Computed values

r2SCAN+rVV10 gives Ba4SiAs4 in P-43n an average phonon frequency of the Ba atoms of 80 cm-1, an average phonon frequency of the Si atoms of 308 cm-1 and an average phonon frequency of the As atoms of 128 cm-1. r2SCAN predicts that rubidium tetrafluoroaluminate in Pmmn has an average phonon frequency of the Rb atoms of 84 cm-1, an average phonon frequency of the Al atoms of 458 cm-1 and an average phonon frequency of the F atoms of 320 cm-1. r2SCAN gives B33 HfNi in Cmcm an average phonon frequency of the Hf atoms of 112 cm-1 and an average phonon frequency of the Ni atoms of 179 cm-1. r2SCAN gives Cu2C2N3H2Br2 in C2/c an average phonon frequency of the Cu atoms of 144 cm-1, an average phonon frequency of the C atoms of 894 cm-1, an average phonon frequency of the N atoms of 749 cm-1, an average phonon frequency of the H atoms of 1661 cm-1 and an average phonon frequency of the Br atoms of 103 cm-1. r2SCAN+rVV10 predicts that 1T-Gd2CCl2 has an average phonon frequency of the Gd atoms of 120 cm-1, an average phonon frequency of the C atoms of 389 cm-1 and an average phonon frequency of the Cl atoms of 179 cm-1. r2SCAN predicts that Ba2VS3F2 in Pnma has an average phonon frequency of the Ba atoms of 97 cm-1, an average phonon frequency of the V atoms of 262 cm-1, an average phonon frequency of the S atoms of 217 cm-1 and an average phonon frequency of the F atoms of 220 cm-1. r2SCAN+rVV10 predicts that CaYAuTe3 in P21/m has an average phonon frequency of the Ca atoms of 144 cm-1, an average phonon frequency of the Y atoms of 133 cm-1, an average phonon frequency of the Au atoms of 48 cm-1 and an average phonon frequency of the Te atoms of 101 cm-1. r2SCAN gives PbCdOCl2 in P21/c an average phonon frequency of the Pb atoms of 75 cm-1, an average phonon frequency of the Cd atoms of 113 cm-1, an average phonon frequency of the O atoms of 386 cm-1 and an average phonon frequency of the Cl atoms of 144 cm-1.